DFT results

| crystal | space group | system | theory | remark | result |
|---|---|---|---|---|---|
| Nb8O | Fmmm | - | r²SCAN | - | average volume per atom 16.8 Å3/atom |
| ScPt9In4 | P63/mmc | (10-11) surface | r²SCAN | - | surface energy γ 1.51 J/m² |
| CrB2O6 (1 0 3) | I-42m, No. 121 | spin-unpolarized | r2SCAN+rVV10 | may be polar | surface energy γ 0.42 J/m² |
| GdLiK2H6 | Fm-3m, No. 225 | - | r²SCAN | - | average volume per atom 15.9 Å3/atom |
| Al4Ni5Sb2 | P-3m1, No. 164 | - | r²SCAN | - | E_form -0.50 eV/atom |
| Ga4BaO7 | P312, No. 149 | - | HSE06 | - | minimum vertical separation between the two lowest conduction bands near the CBM (HSE06, up to 5 eV) 2.31 eV |
| AcB6 | Cmmm, No. 65 | - | r²SCAN | - | compression modulus 102 GPa |
| N2O5S2F4 (0 0 1) | P1, No. 1 | - | r2SCAN+rVV10 | - | surface energy γ 0.16 J/m² |
| TiPbBa2O6 | Pc, No. 7 | - | r²SCAN | - | compression modulus 109 GPa |
| KAgZrTe2S | P21/m | - | r2SCAN+rVV10 | - | E_form -1.14 eV/atom |
| Rh3Ni2Ta10 | Pnnm, No. 58 | - | r²SCAN | - | average volume per atom 16.1 Å3/atom |
| GaMgIO6 (1 1 0) | P42nm, No. 102 | atoms: as cut | r2SCAN+rVV10 | - | ionisation energy I at the semilocal level 8.71 eV; electron affinity E_ea calculated with a semilocal XC functional 6.86 eV |